Task: estimate the PBE+U result for the cesium strontium manganese fluoride Cs₄SrMn₃F₁₂ (space group R3̄m).
Answer: lattice constant a 6.534 Å and lattice constant c 32.33 Å

Task: estimate the DFT (r2SCAN) result for the sodium iron bromide NaFeBr₄ (space group P4/mmm).
Answer: net magnetic moment 0.00 μB per atom

Task: estimate the DFT-PBEsol result for ordered GaP₀.₂₅As₀.₇₅ (space group Amm2).
Answer: longitudinal speed of sound in a polycrystal 5.149 km/s, transverse speed of sound in a polycrystal 3.005 km/s and elastic Debye temperature 354.2 K

Task: estimate the BLYP+D3 result for ordered Cd₀.₅Zn₀.₅Se₀.₅Te₀.₅ (space group Pmm2) (-1.6% (100) biaxial strain).
Answer: lowest optical phonon at the zone centre (negative if imaginary) 31.08 cm⁻¹